{"compound": "InGaZnO4 quenched into the amorphous state at 3 K ps⁻¹", "system": "O atom (bonded to 2 Ga and 1 Zn; 3.03 Å from the defect) at an O vacancy with one H 2.3 Å away (charge -1; as H on metal; the missing O was bonded to 2 In and 1 Ga; the metals nearest to the vacant site are Ga at 1.4 Å, In at 1.8 Å, In at 2.2 Å, Ga at 3.3 Å and Zn at 3.5 Å)", "method": "r2SCAN", "remark": "such values missed their lab check; a learned potential made the glass; metals trap two of the electrons, and in HSE06 such forms are almost never as stable as charge +1", "NQCC C_Q for ¹⁷O [MHz]": 5.39, "quadrupole asymmetry parameter η": 0.20}
{"compound": "amorphous In-Zn mixed oxide with a molar In-to-Zn ratio of 1:2", "system": "O atom (bonded to 2 In and 2 Zn; to 3 In and 2 Zn without the defect; 3.39 Å from the defect) at an O vacancy with two H 4.1 and 4.2 Å away (charge 0; as two H on metals; the missing O was bonded to 4 In; the metals nearest to the vacant site are In at 2.3 Å, In at 2.6 Å, In at 2.6 Å, In at 2.8 Å and Zn at 3.0 Å)", "method": "LAK on r²SCAN geometries", "remark": "such values missed their lab check; a learned potential made the glass", "NQCC C_Q for ¹⁷O [MHz]": 1.33}
{"compound": "pristine copper (111) substrate", "system": "surface Cu atom (bonded to 9 Cu, and to Ga of the adsorbate; level with the adsorbate-free surface's top heavy atom; one of 3 alike) beside reacted GaBr3 (split into BrGa (on Cu) and 2 × Br (on Cu)), coverage 1.14 per nm²", "method": "r²SCAN+rVV10", "remark": "other products may be lower", "d_min(Cu–Cu) [angstrom]": 2.47, "max. Cu-Cu bond distance [angstrom]": 2.55, "bond length between surface Cu and adsorbate Ga [angstrom]": 2.39}
{"compound": "the aqueous cleavage of the Ge-O bond of Ge(OH)3-OH by acid hydrolysis with H3O⁺", "system": "3 further explicit waters, etchant at 1 mol/L, associative path", "method": "PBE0-D3(BJ)/SMD//B3LYP-D4", "remark": "this method missed its lab check; probably too high, as the hydronium must stay beside the bond", "ΔG‡ at 25 °C (maximum rise in G from the reactants or any prior minimum) [kJ/mol]": 45.6, "base-10 logarithm of the per-bond Eyring rate in s⁻¹ at 25 °C and an etchant concentration of 1 mol L⁻¹": 4.8}
{"compound": "the gas-phase dissociation GaMe3(py) → GaMe3 + pyridine", "system": "py: pyridine", "method": "PBE0-D3(BJ)//ωB97X-D3(BJ)", "remark": "not checked against measurements", "D_0 [eV]": 0.76}
{"compound": "aluminum nitride (AlN)", "system": "molybdenum dopant on an aluminum site (MoAl), charge +3", "method": "PBEsol (partly with r²SCAN force constants) + T-matrix", "remark": "not checked against measurements; the defect's scattering is probably a little low; a charged defect's resonance can depend on the cell's size; from a small supercell, whose images affect the defect strongly", "lowest resonance frequency in phonon scattering from the phase shifts, including broad resonances [THz]": 4.6}
{"compound": "amorphous In-Zn mixed oxide with a molar In-to-Zn ratio of 1:1", "system": "Zn atom (bonded to 3 O; to 4 O without the defect; 2.39 Å from the defect) at an O vacancy (charge +2; the missing O was bonded to 1 In and 2 Zn; nearest metals Zn at 2.0 Å, In at 2.1 Å, Zn at 2.4 Å, Zn at 3.4 Å and Zn at 3.4 Å)", "method": "r2SCAN", "remark": "not checked against measurements; a learned potential made the glass; includes a lasting rearrangement of the glass; without the cell's charged background, about 0.2 eV higher per unit of positive charge; with the core hole its sign may differ", "initial-state zinc 1s core-electron binding energy minus its mean value in the film without defects [eV]": 0.75, "Zn 1s binding energy shift in the initial-state approximation, relative to the same atom without the defect [eV]": 0.81}
{"compound": "amorphous In-Ga-Zn oxide (In:Ga:Zn = 2:1:3)", "system": "O atom (neighbours Ga at 1.99 Å (which has 5 O), Zn at 2.03 Å (4 O), Zn at 2.03 Å (4 O), In at 2.22 Å (5 O); 2.44 Å from the defect) at an O vacancy holding one H (charge +1; as H on metal; the missing O was bonded to 3 In and 1 Zn; nearest metals In at 2.0 Å, In at 2.1 Å, Zn at 2.5 Å, In at 2.6 Å and Zn at 3.2 Å)", "method": "r2SCAN", "remark": "such values missed their lab check; a learned potential made the glass; the sign means little, as η is near 1", "NQCC C_Q for ¹⁷O [MHz]": 1.57, "quadrupole asymmetry parameter η": 0.94}
{"compound": "ordered Hf0.5Zr0.5O2", "space_group": "Pc", "system": "nitrogen–tantalum complex (NO–TaHf), polar orthorhombic phase, Hf and Zr in alternate (001) planes, charge -1, spin 1/2, on the O site with 2 Hf and 2 Zr at a mean 2.19 Å, about C1 symmetry", "method": "r²SCAN on HSE06 geometries", "total spin population on the Hf atoms [electrons]": 0.03, "total spin population on the N atoms [electrons]": 0.01, "total spin population on the O atoms [electrons]": 0.22, "total spin population on the Ta atoms [electrons]": 0.59, "total spin population on the Zr atoms [electrons]": 0.15}
{"compound": "the reaction Al(hfac)I* → AlI* + hfac* on Al/Cu-terminated η2-CuAl(001) (axes b < c < a)", "system": "hfac: hexafluoroacetylacetonate", "method": "harmonic transition-state theory on RPBE//rev-vdW-DF2", "remark": "the barrier may be too low, as DFT didn't follow the whole path", "log10 of the forward rate constant in s⁻¹ at 200 °C": -0.5, "log10 of the forward rate constant in s⁻¹ at 300 °C": 1.9, "log10 of the forward rate constant in s⁻¹ at 400 °C": 3.7, "log10 of the reverse reaction rate per site in s⁻¹ at unit coverages and 300 °C": 7.1}
{"compound": "SiH(NMe2)3 adsorbed on bare GaN(10-10)", "system": "coverage 1.01 per nm², reacted: split into SiC4H13N2 (on Ga and N) and C2H6N (on Ga), 1 Si-N bond opened", "method": "r²SCAN+rVV10", "remark": "not checked against measurements; other products may be lower", "adsorption energy of the reacted state relative to the gas-phase molecule (negative if exothermic) [eV]": -3.47}
{"compound": "exit-channel complex of the gas-phase WO(CH3)3F + Al(CH3)3 → WO(CH3)4 + Al(CH3)2F ligand exchange", "system": "singlet", "method": "r²SCAN-D4//ωB97X-D3(BJ)", "remark": "not checked against measurements", "H − H(separated reactants) at 298 K [kJ/mol]": -126.2}